[r2SCANh] Sr₂In₃GaO₈ [R3̄m, #166]: energy of mixing from SrIn2O4 and SrGa2O4 in the Fd-3m structure = 7.484 meV/atom